HfN (space group #225), Ru diffusion via vacancies, on the N sublattice, in a pair with one N vacancy
functional: r²SCAN
Bader charge of Ru (in the lowest state): -2.12 e
magnetic moment of Ru (in the lowest state): 0.0 μB
relaxation volume (in the lowest state): 15.9 Å³
shortest Ru-Hf distance (in the lowest state): 2.39 Å

Ru(0001)-(2×2) with 0.25 ML of O in hcp sites, surface Ru atom (bonded to O and 9 Ru, and to Cl of the adsorbate; 1.1 Å below the adsorbate-free surface's top heavy atom) beside intact adsorbed TiCl4, adsorption density 0.99 nm⁻²
functional: r2SCAN on r2SCAN+rVV10 geometries
remark: partly dissociated, with a bond stretched by over 18%; at best metastable, as a reacted form is lower; a bond of the surface opens
Bader charge of Ru (ground state): 0.30 e
Bader charge of Ru (with the core hole, counting its charge): -0.02 e

bare RuAl (110) substrate, surface Ru atom (bonded to H, 6 Al and 4 Ru; level with the adsorbate-free surface's top heavy atom; one of 2 alike) beside reacted SiH3 (split into SiH (on Ru) and 2 × H (on Ru)), adsorption density 1.00 nm⁻²
functional: r2SCAN on r2SCAN+rVV10 geometries
remark: other products may be lower
Bader charge of Ru (ground state): -1.65 e
Bader charge of Ru (with the core hole, counting its charge): -1.50 e

NiSi (space group Pnma), Ru migration by the interstitial mechanism, axes b < a < c
functional: r²SCAN
Bader charge of Ru (in the lowest state): -1.18 e
magnetic moment of Ru (in the lowest state): 0.0 μB
relaxation volume (in the lowest state): 18.1 Å³
shortest Ru-Si distance (in the lowest state): 2.31 Å
shortest Ru-Ni distance (in the lowest state): 2.66 Å

Al (space group #225), Ru on a lattice site (Ru_Al), supercell with 108 lattice sites
functional: r²SCAN
Bader charge of Ru: -3.20 e
shortest Ru-Al distance: 2.76 Å
displacement of Ru off the lattice site: 0.00 Å
coordination number of Ru: 12
relaxation volume: -8.9 Å³
isotropic value of the elastic dipole tensor: -5.2 eV

Ru interstitial in a-Si₃N₄, net charge +1, mean of the cells
functional: r²SCAN
remark: a learned potential made the glass
Bader charge of Ru (at the transition state of migration): 0.31 e
net spin moment (at the transition state of migration): 1 μB
distance from Ru to its nearest atom (at the transition state of migration): 2.00 Å
strain energy of the glass (at the transition state of migration): 2.61 eV

Ru interstitial in a-Nb₂O₅, in the 0 charge state, mean over the most stable site of each cell
functional: r²SCAN
remark: a learned potential made the glass
Bader charge of Ru: 0.71 e
net spin moment: 0 μB

TiC (space group #225), Ruᵢ diffusion
functional: r²SCAN
Bader charge of Ru (in the lowest state): -0.43 e
magnetic moment of Ru (in the lowest state): 0.0 μB
relaxation volume (in the lowest state): 20.9 Å³
shortest Ru-C distance (in the lowest state): 2.20 Å
shortest Ru-Ti distance (in the lowest state): 2.20 Å

an extra Ru atom in organosilicate glass (SiCOH) with one methyl group to three Si, charge 0, mean over cells
functional: r²SCAN
remark: the glass is a bond-switching model; a saddle is unconfirmed
Bader charge of Ru (at the transition state of migration): 0.27 e
net spin moment (at the transition state of migration): 0.7 μB
distance from Ru to its nearest atom (at the transition state of migration): 1.69 Å
strain energy of the glass (at the transition state of migration): 3.87 eV

Ti2AlC (space group P63/mmc), Ru on Al's site
functional: r²SCAN
Bader charge of Ru: -1.89 e
magnetic moment of Ru: 0.12 μB
relaxation volume: -5.4 Å³
shortest Ru-Ti distance: 2.83 Å
shortest Ru-Al distance: 2.97 Å

bare Mo(110), Ru atom (bonded to 4 C, and to 4 Mo of the surface) of intact adsorbed RuCp2, coverage 0.89 per nm²
functional: r2SCAN on r2SCAN+rVV10 geometries
remark: partly dissociated, with a bond stretched by over 18%
Bader charge of Ru (ground state): -0.11 e
Bader charge of Ru (with the core hole, counting its charge): -0.34 e
adsorbate's gain of Bader electrons with the core hole (which overstates the charge transfer): 1.09

one Ru atom on free-standing monolayer 1H-MoS2 with two S vacancies, one in each face and as close as they can be, at 4% biaxial tension, where it lands
functional: r2SCAN+rVV10
Bader charge of Ru: -0.37 e
Hirshfeld moment of Ru: 1.07 μB
net spin moment: 0 μB
shortest Ru-Mo distance: 2.42 Å

Nb2N (space group P-31m), Ru on Nb's site
functional: r²SCAN
Bader charge of Ru: -0.26 e
magnetic moment of Ru: 0.0 μB
relaxation volume: -2.9 Å³
shortest Ru-N distance: 2.08 Å

extra Ru atom in phosphosilicate glass with one P to eight Si, in the 0 charge state, mean over the most stable site of each cell
functional: r²SCAN
remark: the glass is a bond-switching model
Bader charge of Ru: 0.62 e
net spin moment: 2 μB

bare a-InGaZnO₄, Ru atom (bonded to 4 O, and to 2 O of the surface) of intact adsorbed RuO4, adsorption density 0.86 nm⁻²
functional: r2SCAN on r2SCAN+rVV10 geometries
remark: one small patch, and a learned potential made the glass
Bader charge of Ru (ground state): 2.25 e

an extra Ru atom in amorphous Mo2C, relaxed from the largest voids, mean over sites
functional: r²SCAN
remark: a learned potential made the glass
Bader charge of Ru (at rest): -0.35 e
Bader volume of Ru (at rest): 15.2 Å³
magnetic moment of Ru (at rest): 0.0 μB
distance from Ru to its nearest atom (at rest): 2.11 Å